Calculated properties

the aqueous cleavage of the Zr-N bond of ZrF3-NHZr(OH)3 (a cluster model of the oxidised surface of a nitride of Zr) by OH⁻, 3 further explicit waters, etchant at 1 mol/L, hydrolysis
functional: r²SCAN-D4/SMD//B3LYP-D4
remark: this method missed its lab check; includes the metal's uptake of water; the metal may hold too few waters; forms with a further bridge, which can be much lower, were left out
Gibbs energy of the reactant complex relative to the separated reactants (25 °C): -184.2 kJ/mol
Gibbs energy of the transition state relative to the separated reactants (Zr-N breaks, 25 °C): -143.4 kJ/mol
Gibbs energy of the product complex relative to the separated reactants (25 °C): -243.7 kJ/mol

HF attack on a Ga(OH)₂(H₂O)-PH₂ cluster representing GaP with Ga–P bond rupture in aqueous medium, no further explicit waters, etchant at 1 mol/L, a path on which the metal first binds the new group
functional: LC-ωPBE-D3(BJ)/SMD//B3LYP-D4
remark: this method missed its lab check; includes the metal's uptake of water; the metal may hold too few waters
Gibbs energy of the reactant complex relative to the separated reactants (25 °C): -14.3 kJ/mol
Gibbs energy of the first transition state relative to the separated reactants (Ga-F forms and H transfer, 25 °C): 18.7 kJ/mol
Gibbs energy of the first intermediate relative to the separated reactants (with the bond whole and a new group other than water on the metal, 25 °C): -37.9 kJ/mol
Gibbs energy of the second transition state relative to the separated reactants (2 H transfers, 25 °C): 27.9 kJ/mol
Gibbs energy of the second intermediate relative to the separated reactants (with the bond whole and a new group other than water on the metal, 25 °C): -35.2 kJ/mol
Gibbs energy of the third transition state relative to the separated reactants (Ga-P breaks, 25 °C): -1.0 kJ/mol